| Crystal | Symmetry | Method | Result |
|---|---|---|---|
| Ge₃P₃Rh | #160 | r²SCAN | magnetization M 0.00 μB/atom |
| BiNp₂O₂ | #139 | GGA-PBE | E_form -2.00 eV/atom |
| (H3O)2NaAl3F12 | P63/mmc | r2SCAN+rVV10 | volume per atom 10.3 Å^3/atom |
| α-BiO₄Ta | - | r2SCANh | E_form -2.42 eV/atom |